Calculated properties

When the aqueous-phase conversion of [Hg(C$_3$H$_3$O$_4$)(H$_2$O)$_4$]⁺ to [Hg(C$_3$H$_3$O$_4$)(OH)(H$_2$O)$_2$] with release of H$_2$O and H⁺ (ligand, in any protonation state: malonate) is calculated with r2SCAN-D4/SMD//B3LYP-D4 with 12 explicit outer waters (remark: the same calculation in ωB97M-V/SMD missed its lab check; the method's mean absolute error on like measurements is 2.6 log units), the acid dissociation exponent at 25 °C is 2.2. When the dissociation of aqueous [Mn(C$_6$H$_5$N$_3$)(H$_2$O)$_5$]²⁺ into [Mn(C$_6$H$_4$N$_3$)(H$_2$O)$_5$]⁺ and H⁺ (ligand, in any protonation state: benzotriazole) is calculated with PBE0-D3(BJ)/SMD//B3LYP-D4 with no outer waters and a literature proton hydration energy (remark: the same calculation in ωB97M-V/SMD missed its lab check; the method's mean absolute error on like measurements is 4.1 log units; a structure keeps a stray imaginary mode), the acid dissociation exponent at 25 °C is 6.7. We ran LC-ωPBE-D3(BJ)/SMD//B3LYP-D4 with no outer waters and a literature proton hydration energy on the reaction [Sc(C$_6$H$_6$O$_7$)(H$_2$O)$_4$]⁺(aq) ⇌ [Sc(C$_6$H$_5$O$_7$)(H$_2$O)$_4$](aq) + H⁺(aq) (ligand, in any protonation state: citrate) (remark: the same calculation in ωB97M-V/SMD missed its lab check; the method's mean absolute error on like measurements is 4.1 log units) and found that its acid dissociation exponent at 25 °C is 2.4. We ran PBE0-D3(BJ)/SMD//B3LYP-D4 with no outer waters and a literature proton hydration energy on the aqueous acid–base equilibrium [Bi(C$_6$H$_5$O$_7$)(H$_2$O)$_4$] ⇌ [Bi(C$_6$H$_4$O$_7$)(H$_2$O)$_3$]⁻ + H⁺ + H$_2$O (ligand, in any protonation state: citrate) (remark: the same calculation in ωB97M-V/SMD missed its lab check; the method's mean absolute error on like measurements is 4.1 log units) and found that its acid dissociation exponent at 25 °C is 7.7. We ran LC-ωPBE-D3(BJ)/SMD//B3LYP-D4 with no outer waters and a literature proton hydration energy on the aqueous equilibrium [Ru(C2O4)(H2O)4] ⇌ [Ru(C2O4)(OH)(H2O)3]⁻ + H⁺ (ligand, in any protonation state: oxalate) (remark: the same calculation in ωB97M-V/SMD missed its lab check; the method's mean absolute error on like measurements is 4.1 log units) and found that its acid dissociation exponent at 25 °C is 14.3. We ran ωB97M-V/SMD//B3LYP-D4 with 12 explicit outer waters on the acid dissociation [Bi(C$_6$H$_5$O$_2$)(H$_2$O)$_7$]²⁺ ⇌ [Bi(C$_6$H$_4$O$_2$)(H$_2$O)$_3$]⁺ + 4 H$_2$O + H⁺ in water (ligand, in any protonation state: catecholate) (remark: this method missed its lab check; the method's mean absolute error on like measurements is 1.6 log units) and found that its acid dissociation exponent at 25 °C is -1.5 and its Δ$_r$G° at 25 °C is -8.6 kJ mol⁻¹. We ran r2SCAN-D4/SMD//B3LYP-D4 with 12 explicit outer waters on the dissociation of aqueous [Pt(C$_6$H$_5$N$_3$)(H$_2$O)$_3$]²⁺ into [Pt(C$_6$H$_5$N$_3$)(OH)(H$_2$O)$_2$]⁺ and H⁺ (ligand, in any protonation state: benzotriazole) (remark: the same calculation in ωB97M-V/SMD missed its lab check; the method's mean absolute error on like measurements is 2.6 log units) and found that its acid dissociation exponent at 25 °C is 2.6. When the aqueous equilibrium [Pt(C2H4NO2)(H2O)2]⁺ ⇌ [Pt(C2H4NO2)(OH)(H2O)] + H⁺ (ligand, in any protonation state: glycinate) is calculated with r2SCAN-D4/SMD//B3LYP-D4 with no outer waters and a literature proton hydration energy (remark: the same calculation in ωB97M-V/SMD missed its lab check; the method's mean absolute error on like measurements is 4.0 log units), the acid dissociation exponent at 25 °C is 2.6.